Q: What does r2SCAN+rVV10 give for tetragonal NeLaOBr [P4/nmm]?
A: The theoretical band gap is 4.6 eV.

Task: estimate the HSE06 result for rhombohedral Rb₂BaOsO₆ [R3̄].
Answer: theoretical band gap 2.3 eV

Q: What does HSE06 give for monoclinic AlSbI₆ [C2/c]?
A: The theoretical band gap is 2.7 eV.

Task: estimate the r2SCAN result for Nb2O5 [Cmmm] (no spin).
Answer: theoretical band gap 2.0 eV
Measurements on Nb2O5 (phase not stated) find a band gap of 3.49 eV.